* COS adsorbed on bare CoSi2(111), ending in a Si-Co-Si trilayer, coverage 0.91 per nm², intact: r2SCAN+rVV10 (remark: not checked against measurements; at best metastable, as a reacted form is lower in r2SCAN+rVV10) adsorption energy, defined as E(adsorbate/surface) − E(surface) − E(free adsorbate) -1.34 eV
* bare TiN(100), inhibitor layer of trimethylamine (bound by NMe3 → C3H8N* + ½ H2), 1.78 nm² cell: optB88-vdW//r2SCAN+rVV10 (remark: r2SCAN+rVV10 missed its lab check on layers' densities and losses; its electronic state is in doubt; this layer may not form) saturated surface coverage, with filling stopped when sites run out or the energy gain per further molecule is more than 0.5 eV below that of the first 2.8 molecules per nm²
* isolated system of one neutral phosphorus atom and one neutral lanthanum atom, lowest-energy electronic solution found, head-on encounter, energy as E$_{CM}$: scalar-relativistic CCSD(T) (remark: not checked against measurements) closest-approach distance at 1 eV 1.862 Å, closest-approach distance at 30 eV 1.412 Å, closest-approach distance at 100 eV 1.122 Å, closest-approach distance at 300 eV 0.829 Å, closest-approach distance at 1000 eV 0.575 Å
* Si(100)-(2×1), with one NH2 and one H on each dimer, and every NH2 on the same side of the row, aniline adsorbed, 1.18 nm² cell: rev-vdW-DF2//r2SCAN+rVV10 (remark: not checked against measurements) molecular ΔE$_{ads}$ (negative for binding) -0.64 eV